| compound | space group | functional | remark | result |
|---|---|---|---|---|
| Sr-Ni-Zn compound SrNi₂Zn₂ | I4/mmm, no. 139 | r2SCAN meta-GGA | - | absolute value of the nuclear quadrupole coupling constant of nickel 2.58 MHz; highest zero-field quadrupole resonance frequency of the Ni nuclei 1.29 MHz; V_zz(Zn) 1.46 ×10²¹ V/m²; electric field gradient asymmetry η at the zinc nucleus 0.00; absolute value of the nuclear quadrupole coupling constant of zinc 4.30 MHz; highest zero-field quadrupole resonance frequency of the Zn nuclei 1.29 MHz |
| Ta5Ga3 | I4/mcm | r2SCAN meta-GGA | - | imaginary part of the dielectric constant due to interband transitions at 3 eV 18; imaginary part of the dielectric constant due to interband transitions at 5 eV 9.9 |
| ZnIn4P4S | R3m | r2SCAN+rVV10 | - | incompressibility 70 GPa |
| BaIn₄Te₇ (barium indium telluride) | Pmn2₁, no. 31 | HSE06 hybrid DFT | - | calculated min. direct gap 1.59 eV; calculated band gap with SOC 1.37 eV; calculated direct band gap with SOC 1.37 eV |
| V-Ir-Pd compound VIrPd₂ | Ama2, no. 40 | r2SCAN meta-GGA | - | nearest-neighbour bond length d(V–Ir) 2.64 Å; closest Pd–Pd contact distance 2.67 Å |
| Ca-La-Ir-Cu compound CaLaIrCu | Amm2, no. 38 | r2SCAN meta-GGA | - | DOS(E_F) (with SOC) 0.56 per eV per atom; spin-orbit-corrected cohesive energy E_coh 4.49 eV per atom |
| CsNdSnS₄ (cesium neodymium tin sulfide) | P2₁/m, no. 11 | HSE06 hybrid DFT | 4f levels left out | calculated min. direct gap 3.14 eV; calculated band gap with SOC 3.03 eV; calculated direct band gap with SOC 3.14 eV |
| La₃SbS₂ | Immm, no. 71 | r2SCAN+rVV10 | - | V_zz(Sb) 1.31 ×10²¹ V/m²; electric field gradient asymmetry η at the antimony nucleus 0.28; absolute value of the nuclear quadrupole coupling constant of antimony 17.2 MHz; highest zero-field quadrupole resonance frequency of the Sb nuclei 5.07 MHz; V_zz(S) 1.08 ×10²¹ V/m²; electric field gradient asymmetry η at the sulfur nucleus 0.51 |
| Ba₃UN₄ (barium uranium nitride) | Fmm2, no. 42 | r2SCAN meta-GGA | - | E(VB) − E(VB−1) 0.68 eV |
| TlSr₃NiO₆ (thallium strontium nickel oxide) | C2/c, no. 15 | r2SCAN+U | - | energy above the ground-state hull 0.0 meV/atom; mass density 6.75 g/cc; formation energy E_f calculated with spin–orbit coupling (SOC) -2.173 eV per atom |
| Ir-Ag-Sn compound IrAg₂Sn₈ | P1̄, no. 2 | r2SCAN meta-GGA | - | DOS(E_F) (with SOC) 0.40 per eV per atom |
| Pt₂LaSbAs | P4/nmm, no. 129 | r2SCAN meta-GGA | - | number of 5s electrons per antimony atom in filled states 1.5; DOS-weighted average of E − E_F over occupied Sb 5s states -10.49 eV; number of 5p electrons per antimony atom in filled states 3.4; DOS-weighted average of E − E_F over occupied Sb 5p states -4.24 eV; number of 4s electrons per arsenic atom in filled states 1.7; DOS-weighted average of E − E_F over occupied As 4s states -11.65 eV |
| MnTaVO₆ (manganese tantalum vanadium oxide) | P3̄1c, no. 163 | r2SCAN+U | - | E_form -2.58 eV per atom |
| Y-Fe-Ni-Al compound Y₂FeNiAl₄ | Amm2, no. 38 | r2SCAN meta-GGA | - | nearest-neighbour bond length d(Ni–Al) 2.46 Å; nearest-neighbour bond length d(Fe–Al) 2.51 Å; nearest-neighbour bond length d(Y–Fe) 2.86 Å; nearest-neighbour bond length d(Y–Ni) 2.86 Å |
| Au-Cu-Ga compound Au₂CuGa | Fm3̄m, no. 225 | r2SCAN meta-GGA | - | nearest-neighbour bond length d(Au–Cu) 2.71 Å; nearest-neighbour bond length d(Au–Ga) 2.71 Å |
| Li₂PbNpS₄ (lithium lead neptunium sulfide) | P2/m, no. 10 | r2SCAN meta-GGA | - | atomic volume 22.0 Å³ per atom |